{"formula": "monoclinic HfO2", "sg": "P21/c", "case": "Ba on Hf's site next to Ti on Hf's site, charge -3, spin 1/2, about C1 symmetry, nucleus: O with 3 Hf at 2.00 to 2.18 Å, 2.96 Å from the atom with the most spin", "xc": "DFT-HSE06", "Fermi contact hyperfine coupling a_iso of ¹⁷O [MHz]": -4.89, "anisotropic ¹⁷O hyperfine coupling constant b (A∥ = a + 2b) [MHz]": -1.21, "¹⁷O quadrupolar coupling constant CQ [MHz]": 3.11, "asymmetry parameter of the electric-field-gradient (EFG) tensor": 0.11, "net unpaired spin inside the atomic Voronoi polyhedron [electrons]": 0.007, "atomic s spin population ρs (PAW sphere) [electrons]": 0.001}
{"formula": "MgO", "case": "Re substituting for Mg, charge +3, spin 1, about D4h symmetry, nucleus: O with 6 Mg at 2.03 to 2.13 Å, 4.69 Å from the atom with the most spin, mean of 8 alike", "xc": "PBEsol on HSE06 geometries", "Fermi contact hyperfine coupling a_iso of ¹⁷O [MHz]": -0.24, "anisotropic ¹⁷O hyperfine coupling constant b (A∥ = a + 2b) [MHz]": -0.22, "¹⁷O quadrupolar coupling constant CQ [MHz]": -0.19, "net unpaired spin inside the atomic Voronoi polyhedron [electrons]": 0.002}
{"formula": "argutite (GeO2)", "case": "Fe substituting for Ge, charge +1, spin 3/2, about D2h symmetry, nucleus: O with 3 Ge at 1.87 to 1.94 Å, 4.3 Å from the atom with the most spin, mean of 2 alike", "xc": "PBEsol on HSE06 geometries", "remark": "not a gapped ground state in this method", "Fermi contact hyperfine coupling a_iso of ¹⁷O [MHz]": 0.14, "anisotropic ¹⁷O hyperfine coupling constant b (A∥ = a + 2b) [MHz]": 0.41, "¹⁷O quadrupolar coupling constant CQ [MHz]": 7.91, "net unpaired spin inside the atomic Voronoi polyhedron [electrons]": 0.001}
{"formula": "corundum (Al2O3)", "case": "Si substituting for Al paired with Mg substituting for Al, charge -1, spin 1/2, about C1 symmetry, nucleus: O with 1 Si at 1.74 Å and 3 Al at 1.87 to 2.12 Å, 1.74 Å from the atom with the most spin", "xc": "DFT-HSE06", "remark": "this charge is never the stable one", "Fermi contact hyperfine coupling a_iso of ¹⁷O [MHz]": -104, "anisotropic ¹⁷O hyperfine coupling constant b (A∥ = a + 2b) [MHz]": -8.22, "¹⁷O quadrupolar coupling constant CQ [MHz]": -3.08, "asymmetry parameter of the electric-field-gradient (EFG) tensor": 0.87, "net unpaired spin inside the atomic Voronoi polyhedron [electrons]": 0.055, "atomic s spin population ρs (PAW sphere) [electrons]": 0.011}
{"formula": "HfZrO4", "sg": "Pc", "case": "W substituting for Hf paired with Al substituting for Zr, polar orthorhombic phase, Hf and Zr in alternate (001) planes, charge -2, spin 3/2, about C1 symmetry, nucleus: O with 1 Al at 1.87 Å, 1 W at 2.09 Å and 1 Zr at 2.15 Å, 2.09 Å from the atom with the most spin", "xc": "DFT-HSE06", "Fermi contact hyperfine coupling a_iso of ¹⁷O [MHz]": -4.27, "anisotropic ¹⁷O hyperfine coupling constant b (A∥ = a + 2b) [MHz]": 3.03, "¹⁷O quadrupolar coupling constant CQ [MHz]": 3.37, "asymmetry parameter of the electric-field-gradient (EFG) tensor": 0.76, "net unpaired spin inside the atomic Voronoi polyhedron [electrons]": 0.120, "atomic s spin population ρs (PAW sphere) [electrons]": 0.001}
{"formula": "zircon-type HfSiO4", "case": "O vacancy paired with F substituting for O, charge 0, spin 1/2, about Cs symmetry, nucleus: O with 1 Si at 1.63 Å and 2 Hf at 2.13 to 2.24 Å, 2.97 Å from the atom with the most spin", "xc": "PBEsol on HSE06 geometries", "remark": "this charge is never the stable one", "Fermi contact hyperfine coupling a_iso of ¹⁷O [MHz]": -7.70, "anisotropic ¹⁷O hyperfine coupling constant b (A∥ = a + 2b) [MHz]": -1.24, "net unpaired spin inside the atomic Voronoi polyhedron [electrons]": 0.013}
{"formula": "monoclinic Ga2O3", "case": "interstitial Li atom paired with Li substituting for Ga, charge 0, spin 1/2, on the Ga site with 4 O at a mean 1.84 Å, about C1 symmetry, nucleus: O with 3 Ga at 1.85 to 1.99 Å, 2.5 Å from the atom with the most spin", "xc": "r2SCAN on HSE06 geometries", "remark": "a lower, rearranged state exists; in a test radical the isotropic part was over 25% off the all-electron value", "Fermi contact hyperfine coupling a_iso of ¹⁷O [MHz]": -39.5, "anisotropic ¹⁷O hyperfine coupling constant b (A∥ = a + 2b) [MHz]": -28.6}
{"formula": "C", "sg": "Fd-3m", "case": "substitutional O paired with substitutional Ge, charge -1, spin 1/2, about C1 symmetry, nucleus: O with 1 C at 1.31 Å and 1 Ge at 1.71 Å, part of the defect, 1.88 Å from the atom with the most spin", "xc": "DFT-HSE06", "Fermi contact hyperfine coupling a_iso of ¹⁷O [MHz]": -215, "anisotropic ¹⁷O hyperfine coupling constant b (A∥ = a + 2b) [MHz]": -12.1, "net unpaired spin inside the atomic Voronoi polyhedron [electrons]": 0.097, "atomic s spin population ρs (PAW sphere) [electrons]": 0.023, "l = 1 component of the spin population in the atom's PAW sphere [electrons]": 0.056}
{"formula": "baddeleyite (ZrO2)", "case": "O vacancy paired with Ca substituting for Zr, charge +1, spin 1/2, on the O site with 3 Zr at a mean 2.09 Å, about C1 symmetry, nucleus: O with 2 Zr at 1.98 to 2.08 Å and 1 Ca at 2.27 Å, 2.83 Å from the atom with the most spin", "xc": "DD-PBE0 on HSE06 geometries", "remark": "this charge is never the stable one", "Fermi contact hyperfine coupling a_iso of ¹⁷O [MHz]": -5.77, "anisotropic ¹⁷O hyperfine coupling constant b (A∥ = a + 2b) [MHz]": -6.07, "¹⁷O quadrupolar coupling constant CQ [MHz]": 1.39, "net unpaired spin inside the atomic Voronoi polyhedron [electrons]": 0.034}
{"formula": "anatase TiO2", "sg": "I41/amd", "case": "Co on Ti's site, charge +1, spin 1, about Cs symmetry, nucleus: O with 1 Co at 1.90 Å and 2 Ti at 1.92 to 1.98 Å, 1.9 Å from the atom with the most spin, mean of 2 alike", "xc": "DD-PBE0 on HSE06 geometries", "remark": "a lower, rearranged state exists", "Fermi contact hyperfine coupling a_iso of ¹⁷O [MHz]": -1.88, "anisotropic ¹⁷O hyperfine coupling constant b (A∥ = a + 2b) [MHz]": 1.81, "¹⁷O quadrupolar coupling constant CQ [MHz]": -5.47, "net unpaired spin inside the atomic Voronoi polyhedron [electrons]": -0.017}
{"formula": "low quartz (SiO2)", "case": "S substituting for O paired with Hf substituting for Si, charge +1, spin 1/2, about C1 symmetry, nucleus: O with 1 Si at 1.61 Å and 1 Hf at 1.93 Å, 2.81 Å from the atom with the most spin", "xc": "r2SCAN on HSE06 geometries", "remark": "in a test radical the isotropic part was over 25% off the all-electron value", "Fermi contact hyperfine coupling a_iso of ¹⁷O [MHz]": -18.4, "anisotropic ¹⁷O hyperfine coupling constant b (A∥ = a + 2b) [MHz]": -6.79}
{"formula": "bixbyite In2O3", "case": "Bi substituting for In, charge +1, spin 1/2, on the In site with 6 O at a mean 2.19 Å, about C2 symmetry, nucleus: O with 1 Bi at 2.17 Å and 3 In at 2.21 to 2.26 Å, 2.17 Å from the atom with the most spin, mean of 2 alike", "xc": "r2SCAN on HSE06 geometries", "remark": "in a test radical the isotropic part was over 25% off the all-electron value", "Fermi contact hyperfine coupling a_iso of ¹⁷O [MHz]": -64.5, "anisotropic ¹⁷O hyperfine coupling constant b (A∥ = a + 2b) [MHz]": -21.7}
{"formula": "ZnO", "case": "Zn vacancy paired with Ag substituting for Zn, charge +1, spin 1, about C1 symmetry, nucleus: O with 3 Zn at 1.96 to 2.00 Å and 1 Ag at 2.25 Å, 6.22 Å from the atom with the most spin", "xc": "DFT-HSE06", "remark": "the ground state is unsure", "Fermi contact hyperfine coupling a_iso of ¹⁷O [MHz]": -19.2, "anisotropic ¹⁷O hyperfine coupling constant b (A∥ = a + 2b) [MHz]": -13.3, "¹⁷O quadrupolar coupling constant CQ [MHz]": -4.40, "asymmetry parameter of the electric-field-gradient (EFG) tensor": 0.03, "net unpaired spin inside the atomic Voronoi polyhedron [electrons]": 0.162, "atomic s spin population ρs (PAW sphere) [electrons]": 0.006}
{"formula": "C-type Y2O3", "case": "Bi substituting for Y, charge -1, spin 1/2, on the Y site with 6 O at a mean 2.28 Å, about C3 symmetry, nucleus: O with 4 Y at 2.25 to 2.33 Å, 4.44 Å from the atom with the most spin, mean of 3 alike", "xc": "DD-PBE0 on HSE06 geometries", "remark": "this charge is never the stable one", "Fermi contact hyperfine coupling a_iso of ¹⁷O [MHz]": -0.84, "anisotropic ¹⁷O hyperfine coupling constant b (A∥ = a + 2b) [MHz]": -0.23, "¹⁷O quadrupolar coupling constant CQ [MHz]": -0.80, "net unpaired spin inside the atomic Voronoi polyhedron [electrons]": 0.002}